Crystal & Space group & System & Theory & Remark & Result \\
\hline
Fe$_3$Co$_2$Ir$_2$Cu & P4mm, No. 99 & 1:1 superlattice & PBEsol+DMFT & - & largest persistent d-electron local moment in the paramagnet 2.450 μ_B; highest instantaneous on-site magnetic moment of the d electrons 2.710 μ_B \\
Mn$_4$Co$_2$SnSi & P$\bar{4}$m2, No. 115 & 2:2 superlattice & PBEsol+DMFT & - & largest persistent d-electron local moment in the paramagnet 3.024 μ_B; highest instantaneous on-site magnetic moment of the d electrons 3.292 μ_B \\
MnPtS$_4$ & C2/m, No. 12 & - & PBEsol+DMFT & - & largest persistent d-electron local moment in the paramagnet 3.239 μ_B; highest instantaneous on-site magnetic moment of the d electrons 3.462 μ_B \\
Nd$_2$MnReGe$_2$ & P$\bar{4}$m2, No. 115 & 1:1 superlattice & PBEsol+DMFT & - & largest persistent d-electron local moment in the paramagnet 2.793 μ_B; highest instantaneous on-site magnetic moment of the d electrons 3.130 μ_B \\
manganese selenide (MnSe) & P6$_3$/mmc, No. 194 & - & PBEsol+DMFT & not the ground state & largest persistent d-electron local moment in the paramagnet 4.668 μ_B; highest instantaneous on-site magnetic moment of the d electrons 4.701 μ_B \\
MnMoCo$_2$Ni$_4$ & P4/mmm, No. 123 & 2:2 superlattice & PBEsol+DMFT & - & largest persistent d-electron local moment in the paramagnet 3.263 μ_B; highest instantaneous on-site magnetic moment of the d electrons 3.482 μ_B \\
HfNiCuAl & P$\bar{3}$m1, No. 164 & - & PBEsol+DMFT & - & largest persistent d-electron local moment in the paramagnet 0.039 μ_B; highest instantaneous on-site magnetic moment of the d electrons 1.020 μ_B; m*/m$_{band}$ 1.076 \\
FeNi$_5$ & Cmmm, No. 65 & - & PBEsol+DMFT & - & largest persistent d-electron local moment in the paramagnet 2.525 μ_B; highest instantaneous on-site magnetic moment of the d electrons 2.751 μ_B \\
NiPtAuZn & P4/mmm, No. 123 & 1:1 superlattice & PBEsol+DMFT & - & largest persistent d-electron local moment in the paramagnet 0.456 μ_B; highest instantaneous on-site magnetic moment of the d electrons 1.016 μ_B; m*/m$_{band}$ 2.227 \\
Hf4Co2NiPt & P-1 & 2 + 2 superlattice & PBEsol+DMFT & - & largest persistent d-electron local moment in the paramagnet 0.146 μ_B; highest instantaneous on-site magnetic moment of the d electrons 1.424 μ_B; m*/m$_{band}$ 1.115 \\
Ba2TaNbO6 & P4/mmm & 1 + 1 superlattice & PBEsol+DMFT & - & largest persistent d-electron local moment in the paramagnet 0.360 μ_B; highest instantaneous on-site magnetic moment of the d electrons 1.572 μ_B; m*/m$_{band}$ 1.286 \\
MnCu4ZnIn2 & P4/mmm & - & PBEsol+DMFT & - & largest persistent d-electron local moment in the paramagnet 3.416 μ_B; highest instantaneous on-site magnetic moment of the d electrons 3.569 μ_B \\
MnVRh$_2$ & P4/mmm, No. 123 & 1:1 superlattice & PBEsol+DMFT & not the ground state & largest persistent d-electron local moment in the paramagnet 3.490 μ_B; highest instantaneous on-site magnetic moment of the d electrons 3.671 μ_B \\
TaVSi$_4$ & P4/mmm, No. 123 & 1:1 superlattice & PBEsol+DMFT & - & largest persistent d-electron local moment in the paramagnet 0.101 μ_B; highest instantaneous on-site magnetic moment of the d electrons 1.837 μ_B; m*/m$_{band}$ 1.097 \\
HfTiAg$_2$ & P4mm, No. 99 & 1:1 superlattice & PBEsol+DMFT & - & largest persistent d-electron local moment in the paramagnet 0.091 μ_B; highest instantaneous on-site magnetic moment of the d electrons 1.649 μ_B; m*/m$_{band}$ 1.077 \\
orthorhombic VIr & - & - & PBEsol+DMFT & - & largest persistent d-electron local moment in the paramagnet 0.286 μ_B; highest instantaneous on-site magnetic moment of the d electrons 1.841 μ_B; m*/m$_{band}$ 1.342 \\